Task: estimate the r²SCAN result for an O atom (bonded to 1 Ga and 3 Zn at 1.89 to 2.31 Å) in amorphous InGaZnO4 of low density (5.53 g/cm³) (defect-free, quenched sample 2) (remark: such values missed their lab check; a learned potential made the glass).
Answer: C_Q(¹⁷O) 3.98 MHz and asymmetry parameter of the nuclear quadrupole interaction 0.39